First-principles data

Within HLE17, Sr6GeO8 (space group Fm-3m) is found to have a harmonic mean of the directional hole effective masses of 1.524 m0.
rhombohedral LaNaS2 (space group R-3m, rhombohedral) was studied in PBEsol+D3(BJ), where its atomic volume equals 24 Å³ per atom.
Within SevenNet-l3i5 (machine-learned potential), Mg2HfTiO6 (space group R3) is found to have an atomic volume of 11 Å³ per atom.
tetragonal GaAuTe2 (space group I-42d, tetragonal) was studied in PBEsol (remark: without LO-TO splitting), where its highest Γ-point phonon frequency equals 199 cm⁻¹.
Within PET-OMat-S (machine-learned potential), MgCu2GeSe4 (space group I-42m) (+1.5% uniaxial strain along [001]) is found to have a min. optical phonon freq. at Γ (imag. as negative) of 59.19 cm⁻¹.
MgZn7S2O6 (space group P3m1) was studied in r²SCAN, where its average electron effective mass equals 0.22 m0.
Within PBEsol, cubic RhZrSb (space group F-43m, cubic) is found to have an atomic volume of 20 Å³ per atom.
RbLiSe (space group P4/nmm) (on the lattice of KLiSe) was studied in LDA (VWN), where its calculated E_gap equals 2.5 eV.